Simulation summary

Formula  Symmetry  System  Method  Remark  ¹⁷⁷Hf isotropic hyperfine parameter a_iso [MHz]  ¹⁷⁷Hf anisotropic hyperfine parameter b (A∥ = a + 2b) [MHz]
monoclinic HfO2  #14  vanadium dopant on a hafnium site, charge +2, spin 1/2, about C1 symmetry, nucleus: Hf with 7 O at 2.01 to 2.29 Å, 2.14 Å from the atom with the most spin  r²SCAN on HSE06 geometries  hardly checked against measurements for such a metal; a lower, rearranged state exists; the isotropic part lacks core polarization  -17.1  -0.71